Simulation summary

When Al2Se3 (Pna21) is calculated with r²SCAN, the directional harmonic mean hole mass ⟨1/mh*⟩⁻¹ is 0.400 m₀. When cubic ZnTe is calculated with r²SCAN, the directional harmonic mean hole mass ⟨1/mh*⟩⁻¹ is 0.226 m₀. As measured, ZnTe (F-43m) has a hole mass of 0.6 m_e (zincblende).